DFT results

amorphous Al2O3 film surface with an areal OH density of 7.2/nm², reaction C3H9Si* + H2 → C3H10Si + H* at a full inhibitor layer of (diethylamino)trimethylsilane (bound by SiMe3(NEt2) + H* → SiC3H9* + C4H11N; 2.7 per nm²), 1.11 nm² cell, gas at 10 Pa | transition-state theory on optB88-vdW//r2SCAN+rVV10 (remark: r2SCAN+rVV10 missed its lab check on layers' densities and losses; one patch of a glass that a learned potential made; the slab has a lower form; with estimated vibrations) | log10 of the rate constant of the reaction from the adsorbed state in s⁻¹ (250 °C): -12.1
bare (0001) face of ruthenium, reaction Hf(NMe2)4 → Hf(NMe2)3* + NMe2* (Hf(NMe2)4 = tetrakis(dimethylamido)hafnium) at a full inhibitor layer of methoxytrimethylsilane (bound by SiMe3(OMe) → SiC4H11O* + ½ H2; 2.5 per nm²), less one molecule per cell,, 1.57 nm² cell, gas at 10 Pa | transition-state theory on optB88-vdW//r2SCAN+rVV10 (remark: not checked against measurements; from a constrained structure, not a true saddle; with estimated vibrations) | log10 of the rate constant of the reaction from the adsorbed state in s⁻¹ (250 °C): 9.1
amorphous Si3N4 with 4.3 NH2 and 4.3 NH per nm², reaction [C6H4N3]* + Ru(tmm)(CO)3 → [C6H4N3]Ru(tmm)(CO)2* + CO (Ru(tmm)(CO)3 = tricarbonyl(trimethylenemethane)ruthenium) at a full inhibitor layer of benzotriazole (bound by benzotriazole + NH2* → C6H4N3* + NH3; 3.4 per nm²), 1.16 nm² cell, gas at 10 Pa | transition-state theory on rev-vdW-DF2//r2SCAN+rVV10 (remark: not checked against measurements; from a constrained structure, not a true saddle; its edge-sharing tetrahedra may be unusually reactive; one patch of a glass that a learned potential made; the slab has a lower form; with estimated vibrations) | log10 of the rate constant of the reaction from the adsorbed state in s⁻¹ (250 °C): -26.1
bare (110) face of tungsten, reaction [S]* + TaCl5 → Cl* + [S]TaCl4* at a full inhibitor layer of butanethiol (bound by BuSH → C4H9* + S* + ½ H2; 2.7 per nm²), 1.48 nm² cell, gas at 10 Pa | transition-state theory on rev-vdW-DF2//r2SCAN+rVV10 (remark: not checked against measurements; an unconfirmed saddle; with estimated vibrations) | log10 of the rate constant of the reaction from the adsorbed state in s⁻¹ (400 °C): 4.3
amorphous SiO2 film surface with an areal OH density of 4.1/nm², reaction Ru(tmm)(CO)3 → Ru(tmm)(CO)2* + CO (Ru(tmm)(CO)3 = tricarbonyl(trimethylenemethane)ruthenium) at a full inhibitor layer of 1,2,4-triazole (bound by triazole + OH* → C2H2N3* + H2O; 3.4 per nm²), less one molecule per cell,, 1.45 nm² cell, gas at 10 Pa | transition-state theory on HSE06-D3(BJ)//r2SCAN+rVV10 (remark: not checked against measurements; one patch of a glass that a learned potential made; the slab has a lower form; with estimated vibrations) | log10 of the rate constant of the reaction from the adsorbed state in s⁻¹ (250 °C): -6.6
bare TiN(100) surface, reaction Ru(PhEt)(Et-chd) → Ru(PhEt)* + Et-chd* (Ru(PhEt)(Et-chd) = (1-ethyl-1,4-cyclohexadiene)(ethylbenzene)ruthenium) at a full inhibitor layer of ethanol (bound by EtOH → C2H5O* + ½ H2; 6.7 per nm²), 1.78 nm² cell, gas at 10 Pa | transition-state theory on optB88-vdW//r2SCAN+rVV10 (remark: not checked against measurements; a surface atom is drawn up, over an unknown barrier; from a constrained structure, not a true saddle; its electronic state is in doubt; with estimated vibrations) | log10 of the rate constant of the reaction from the adsorbed state in s⁻¹ (250 °C): -51.1
amorphous HfO2 film surface with an areal OH density of 6.7/nm², reaction [C4H4N]* + Hf(NMe2)4 → NMe2* + [C4H4N]Hf(NMe2)3 (Hf(NMe2)4 = tetrakis(dimethylamido)hafnium) at a full inhibitor layer of pyrrole (bound by pyrrole + OH* → C4H4N* + H2O; 3.3 per nm²), less one molecule per cell,, 1.19 nm² cell, gas at 10 Pa | transition-state theory on HSE06-D3(BJ)//r2SCAN+rVV10 (remark: not checked against measurements; from a constrained structure, not a true saddle; one patch of a glass that a learned potential made; the products lie above the transition state; with estimated vibrations) | log10 of the rate constant of the reaction from the adsorbed state in s⁻¹ (250 °C): -2.3